{"formula": "CoCu(10-11) slab", "sg": "R-3m", "case": "4.3 Å thick film", "xc": "PBEsol", "DOS near EF (about ±0.2 eV) [states/eV per atom]": 0.957, "spin polarization near the Fermi level [%]": -64.21, "maximum local spin moment [μB]": 1.743}